Simulation summary

[r²SCAN] Ca3SiO (Imma), point defect Ti(Ca) (11-fold site), with 16.7% titanium: net spin magnetic moment per cell = 2 Bohr magnetons, maximum local spin moment = 1.216 Bohr magnetons
[rVV10] gamma-GaSe, point defect Ru(Se) (site 2 of 2), 1/14 substitution (remark: doubtful: the moment doesn't fit the electron count, so bands are partly filled on this k-mesh): net spin magnetic moment per cell = 1.407 Bohr magnetons, maximum local spin moment = 1.068 Bohr magnetons
[r²SCAN] ZrTe, neutral point defect V(Te) in a sheet, 36-atom simulation cell (remark: doubtful): net spin magnetic moment per cell = 0.000 Bohr magnetons
[r²SCAN] Si2N2O (Cmc21), Na substituting for Si, 1 in 12: net spin magnetic moment per cell = 3 Bohr magnetons
[r²SCAN+rVV10] scheelite-type ScVO4 (I4_1/a), point defect Mn(V), 1/4 substitution: net spin magnetic moment per cell = 2 Bohr magnetons, maximum local spin moment = 1.580 Bohr magnetons
[MVS] ZnTiF6 (Fm-3m), neutral point defect Ti(Zn), 32-atom simulation cell: net spin magnetic moment per cell = 2 Bohr magnetons, maximum local spin moment = 0.853 Bohr magnetons
[r²SCAN+D3(BJ)] ordered Cd0.25Zn0.75S0.75Se0.25 (Pmm2), point defect As(Se), 1/4 substitution (remark: doubtful): net spin magnetic moment per cell = 0.260 Bohr magnetons, maximum local spin moment = 0.061 Bohr magnetons
[r²SCAN] Mn3Al9Si (P63/mmc), Cd substituting for Al (13-fold site), 1 in 18 (remark: doubtful: the moment doesn't fit the electron count, so bands are partly filled on this k-mesh): net spin magnetic moment per cell = 10.78 Bohr magnetons, maximum local spin moment = 2.133 Bohr magnetons
[PBEsol] ordered Cd0.25Zn0.75O (Pmn2_1), point defect Ag(Cd), 1/4 substitution (remark: doubtful: the moment doesn't fit the electron count, so bands are partly filled on this k-mesh): net spin magnetic moment per cell = 0.863 Bohr magnetons, maximum local spin moment = 0.213 Bohr magnetons
[r²SCAN] α-cristobalite GeO2, point defect Fe(Ge), 1/8 substitution: net spin magnetic moment per cell = 4 Bohr magnetons, maximum local spin moment = 3.075 Bohr magnetons
[SOGGA] RbAgI2 (I-4m2), point defect Te(I), 1/18 substitution: net spin magnetic moment per cell = 0.998 Bohr magnetons, maximum local spin moment = 0.365 Bohr magnetons
[r²SCAN+rVV10] Sc4Al3N7 (Cm), neutral point defect V(Sc) (site 2 of 4), 42-atom simulation cell (remark: doubtful: the moment doesn't fit the electron count, so bands are partly filled on this k-mesh): net spin magnetic moment per cell = 1.317 Bohr magnetons, maximum local spin moment = 0.427 Bohr magnetons
[HSE06] antiperovskite Co3CuN, point defect C(N), 1/8 substitution: net spin magnetic moment per cell = 43.89 Bohr magnetons, maximum local spin moment = 1.915 Bohr magnetons
[mTASK] tetragonal SiS2, point defect Li(Si), 1/8 substitution: net spin magnetic moment per cell = 1 Bohr magnetons, maximum local spin moment = 0.351 Bohr magnetons
[r²SCAN] Fr3TeSe (P3), Cl substituting for Se, 1 in 6 (remark: doubtful): net spin magnetic moment per cell = 1 Bohr magnetons, maximum local spin moment = 0.187 Bohr magnetons
[r²SCAN] ScOF (Pnma), point defect N(O), 1/16 substitution: net spin magnetic moment per cell = 1 Bohr magnetons, maximum local spin moment = 0.739 Bohr magnetons
[optB88-vdW] Sc12FeAl3 (P4/mmm), neutral point defect Fe(Sc) (site 2 of 5), 32-atom simulation cell (remark: doubtful): net spin magnetic moment per cell = 4.22 Bohr magnetons
[LDA] ordered Sc0.375Ga0.25Al0.375N (P3m1), neutral point defect V(Ga) (site 1 of 2), 64-atom simulation cell: net spin magnetic moment per cell = 2.977 Bohr magnetons, maximum local spin moment = 0.757 Bohr magnetons
[PBEsol] MgV2O2F8, neutral F vacancy (site 2 of 3) in a sheet, 26-atom cell: net spin magnetic moment per cell = 1 Bohr magnetons, maximum local spin moment = 0.326 Bohr magnetons
[r²SCAN] MgSb2F8, neutral F vacancy (site 3 of 3) in a sheet, 33-atom cell: net spin magnetic moment per cell = 1 Bohr magnetons, maximum local spin moment = 0.114 Bohr magnetons
[LDA+U] LaNiO6At (P312), neutral point defect F(i), 27-atom simulation cell: net spin magnetic moment per cell = 0.926 Bohr magnetons, maximum local spin moment = 0.122 Bohr magnetons
[DD-RSH-CAM] Ga2S2Te (I4_1md), point defect W(Ga), 1/16 substitution (remark: doubtful: a missing or small moment may come from starting with too little spin, or none): net spin magnetic moment per cell = 1 Bohr magnetons, maximum local spin moment = 0.845 Bohr magnetons
[PBEsol] Cs2Bi2O5 (P1), point defect N(O) (site 5 of 5), with 10% nitrogen (remark: doubtful): net spin magnetic moment per cell = 0.109 Bohr magnetons, maximum local spin moment = 0.042 Bohr magnetons
[r²SCAN] 15R-ZnS, point defect Sb(S) (site 4 of 5), with 6.67% antimony (remark: doubtful: the moment doesn't fit the electron count, so bands are partly filled on this k-mesh): net spin magnetic moment per cell = 0.752 Bohr magnetons, maximum local spin moment = 0.192 Bohr magnetons